As on the Te site in WMo2S5Te in P3m1 (1/7 substitution) was studied in r²SCAN+rVV10 (remark: doubtful: the moment doesn't fit the electron count, so bands are partly filled on this k-mesh), where its net spin magnetization integrated over the cell equals 0.556 μ_B and its highest spin moment of any atom equals 0.037 μ_B.